{"compound": "Ti-Hg compound Ti5Hg", "space_group": "Pmmn", "method": "r²SCAN", "formation energy from the elements [eV per atom]": 0.0}
{"compound": "Sc4B3Bi", "space_group": "P-6m2", "method": "r²SCAN", "formation energy from the elements [eV per atom]": -0.7}
{"compound": "Hg4NaSbTe3", "space_group": "P-43m", "method": "r²SCAN+rVV10", "formation energy from the elements [eV per atom]": -0.2}
{"compound": "CuAl2SiTe6", "space_group": "P1", "method": "r²SCAN+rVV10", "formation energy from the elements [eV per atom]": -0.3}
{"compound": "Ti2MoN4", "space_group": "Amm2", "method": "r²SCAN", "formation energy from the elements [eV per atom]": -1.3}
{"compound": "Cr-Ga compound CrGa5", "space_group": "P-1", "method": "r²SCAN", "formation energy from the elements [eV per atom]": 0.0}
{"compound": "Sr-Cu-Sn-Bi compound SrCu2Sn2Bi4", "space_group": "P1", "method": "r²SCAN", "formation energy from the elements [eV per atom]": -0.2}
{"compound": "Ba3Zn3N4 (barium zinc nitride)", "space_group": "Pnna", "method": "r²SCAN", "formation energy from the elements [eV per atom]": -0.4}
{"compound": "BiBaSbSe2", "space_group": "P3m1", "method": "r²SCAN", "formation energy from the elements [eV per atom]": -1.1}
{"compound": "In3O5", "space_group": "P1", "method": "r²SCAN", "formation energy from the elements [eV per atom]": -1.7}
{"compound": "Hf2S5 (hafnium sulfide)", "space_group": "P21/m", "method": "r²SCAN+rVV10", "formation energy from the elements [eV per atom]": -1.6}
{"compound": "BBi", "space_group": "C2/m", "method": "r²SCAN+rVV10", "formation energy from the elements [eV per atom]": 0.1}
{"compound": "Mg4SnO5 (magnesium tin oxide)", "space_group": "R-3m", "method": "r²SCAN+rVV10", "formation energy from the elements [eV per atom]": -2.4}
{"compound": "ZnCo3S4 (zinc cobalt sulfide)", "space_group": "Pmn21", "method": "r²SCAN", "formation energy from the elements [eV per atom]": -0.6}
{"compound": "PdGa2O3", "space_group": "Cm", "method": "r²SCAN", "formation energy from the elements [eV per atom]": -1.7}
{"compound": "BiGa2O5 (bismuth gallium oxide)", "space_group": "Pmc21", "method": "r²SCAN+rVV10", "formation energy from the elements [eV per atom]": -1.7}
{"compound": "ordered TiNb4Te1.5Se6.5", "space_group": "P3m1", "method": "r²SCAN", "formation energy from the elements [eV per atom]": -1.0}
{"compound": "Zn3O2Te", "space_group": "P1", "system": "spin polarization neglected", "method": "r²SCAN+rVV10", "formation energy from the elements [eV per atom]": -1.2}
{"compound": "PdZrF8 (palladium zirconium fluoride)", "space_group": "Pca21", "method": "r²SCAN+rVV10", "formation energy from the elements [eV per atom]": -2.7}
{"compound": "CaNb4Pd2", "space_group": "P63/mmc", "method": "r²SCAN", "formation energy from the elements [eV per atom]": -0.1}
{"compound": "BiPtO4 (bismuth platinum oxide)", "space_group": "P2", "method": "r²SCAN+rVV10", "formation energy from the elements [eV per atom]": -0.9}
{"compound": "BiGeSe4", "space_group": "P21/c", "method": "r²SCAN+rVV10", "formation energy from the elements [eV per atom]": -0.3}
{"compound": "AuV3O6 (gold vanadium oxide)", "space_group": "Pm", "method": "r²SCAN+U", "formation energy from the elements [eV per atom]": -2.0}
{"compound": "lithium ozonide", "space_group": "Cmcm", "method": "r²SCAN+rVV10", "formation energy from the elements [eV per atom]": -0.7}